CuAl6Si2 [P-62m, hexagonal] / MACE-MPA-0 (machine-learned potential) / lowest optical phonon at the zone centre (negative if imaginary): 96.68 cm⁻¹
Ta3Al5 [Cmmm] / DFT-PBEsol / lowest optical phonon at the zone centre (negative if imaginary): 94.94 cm⁻¹ / electron-phonon coupling constant λ: 0.400 / electrons' mean free path at 300 K: 8.059 nm